Al2SnSe (#122), under biaxial strain of +3% in the (110) plane | PBEsol | min. optical phonon freq. at Γ (imag. as negative): 64.62 1/cm
Mg2Zn3O5 (Cm), on the lattice of Cd2Zn3O5 | MACE-MPA-0 (machine-learned potential) | min. optical phonon freq. at Γ (imag. as negative): 99.40 1/cm
Y2RuPdZn (#44), same cell size and shape as Y2RuNiZn | PBEsol | min. optical phonon freq. at Γ (imag. as negative): 108.8 1/cm
Ba3MgO (Pm-3m), -2% biaxial strain in the (001) plane | LDA | min. optical phonon freq. at Γ (imag. as negative): 37.09 1/cm